With r2SCAN meta-GGA, we obtain for CoPd2Pt2 (space group I4/mmm) a modulus of rigidity of 82.2 GPa, a Young's modulus of 219 GPa, a ν of 0.33, a crystallographic density D_x of 15.3 g cm⁻³, a B of 215 GPa and a universal elastic anisotropy (A_U) of 0.85.
Calculations on tetragonal La-Y-In compound La3YIn4 (space group P4/mmm, No. 123) with r2SCAN meta-GGA yield a modulus of rigidity of 24.2 GPa, a Young's modulus of 63.1 GPa, a ν of 0.30, a crystallographic density D_x of 6.72 g cm⁻³, a B of 53.7 GPa and a universal elastic anisotropy (A_U) of 2.7.